According to HSE06 ΔSCF, an O atom (bonded to 2 Hf at 1.90 to 1.92 Å with an angle of 141°; 2.7 Å from the defect's centre; 0.7 Å into the monoclinic HfO2 from the interface) at an O vacancy (charge 0; 3.4 Å into the monoclinic HfO2 from the interface) in a stack of (001)-oriented monoclinic HfO2 on amorphous SiO2 (remark: atoms' shifts narrowly missed their lab check; one small model of the interface) has an O 1s XPS chemical shift from the mean line inside the monoclinic HfO2 layer of the defect-free stack of -0.81 eV. According to HSE06 ΔSCF, an O atom (bonded to 2 Si at 1.60 to 1.64 Å with an angle of 157°; 2.2 Å from the defect's centre; 3.1 Å into the amorphous SiO2 from the interface at the Ga face (0001) of GaN) at an O vacancy (charge 0; 2.5 Å into the amorphous SiO2 from the interface at the Ga face (0001) of GaN) in a stack of GaN capped with SiO2 on its polar surfaces (remark: atoms' shifts narrowly missed their lab check; one small model of the interface) has an O 1s binding energy shift with respect to the same atom without the defect of -0.16 eV. According to PBEsol ΔSCF on r²SCAN geometries, B on Be's site next to interstitial H in wurtzite BeO (space group P63mc) (charge 0, atom: O with 3 Be at 1.57 Å, 2.4 Å from the defect) (remark: such values missed their lab check) has an O 1s core-level shift (CLS) referenced to the ideal bulk crystal of -1.37 eV. According to LAK ΔSCF on r²SCAN geometries, an O atom (of a hydroxyl; neighbours In at 2.20 Å (which has 6 O), In at 2.22 Å (6 O), In at 2.37 Å (6 O); H at 1.020 Å; 1.02 Å from the defect) at interstitial H (charge -1; as a hydroxyl; nearest metals In at 2.5 Å, In at 2.5 Å, In at 2.7 Å, Zn at 2.8 Å and In at 2.9 Å) in amorphous In-Zn-O with In:Zn = 1:1 (remark: a learned potential made the glass; it may ionize in a larger cell; metals trap two of the electrons, and in HSE06 such forms are almost never as stable as charge +1; without the cell's charged background, about 0.2 eV higher per unit of positive charge) has an O 1s core-level binding energy shift relative to the O average in the defect-free film of 1.02 eV. According to r²SCAN ΔSCF on r²SCAN+rVV10 geometries, an O atom (bonded to H and C, and to In of the surface; donating an H bond to O) of intact adsorbed hexafluoroacetylacetone (enol) on bare bixbyite In2O3(111) (coverage 0.56 per nm²) (remark: not checked against measurements) has a ΔEB(O 1s) relative to O bonded to H and C in the free Hhfac molecule of -2.42 eV, an initial-state part of the O 1s shift (relative to O bonded to H and C in gaseous Hhfac) of -0.91 eV and a final-state (screening) part of the O 1s shift (relative to O bonded to H and C in gaseous Hhfac) of -1.51 eV. According to r²SCAN ΔSCF on r²SCAN+rVV10 geometries, an O atom (in HO2; bonded to O, and to Ti of the surface; accepting an H bond from O) of the adsorbed product of the step OH* + H2O2 → OOH* + H2O on anatase TiO2(001) hydroxylated to 4.7 terminal OH groups/nm² (0.78 nm⁻² coverage) (remark: not checked against measurements; the real surface's full reconstruction is left out; the product may have lower forms; less sure, as electrons probably drifted into a level that the hole pulls down) has an O 1s binding energy shift relative to the O atom bonded to H and O in gas-phase H2O2 of -2.90 eV and an O 1s final-state shift referenced to the O bonded to O and H in H2O2(g) of -3.33 eV. According to r²SCAN ΔSCF, the O atom (of those within 4 Å) whose 1s level changes most at an O vacancy holding two H (charge 0) in low-density amorphous structure of InGaZnO4 at 4.75 grams per cubic centimetre (remark: not checked against measurements; a learned potential made the glass; some sites include a lasting rearrangement of the glass) has an O 1s ⟨ΔEb⟩ over 10 sites (zero at the mean O binding energy of the film without defects) of -0.12 eV, a XPS binding-energy shift of O 1s from the oxygen average in the defect-free film (lowest value among 10 sites) of -0.86 eV, an Eb(O 1s, highest of 10 sites) − Eb(O 1s, defect-free film mean) of 0.62 eV and a 1σ of the O 1s CLS (N = 10 sites) of 0.41 eV. At the r²SCAN ΔSCF level, the O atom (of those within 4 Å) whose 1s level changes most at an O vacancy (charge +2) in amorphous In-Ga-O with In:Ga = 3:1 (remark: not checked against measurements; a learned potential made the glass; without the cell's charged background, about 0.2 eV higher per unit of positive charge; some sites aren't minima in HSE06; some sites include a lasting rearrangement of the glass) shows a site-averaged oxygen 1s core-electron binding energy shift (ΔCEBE) for the 6 sites bonded to 3 indium and 1 gallium atoms, relative to the oxygen mean in the defect-free film of 0.44 eV and an O 1s XPS binding-energy shift from the element's average in the defect-free film (mean over the 8 sites 4-fold coordinated by In) of 0.41 eV.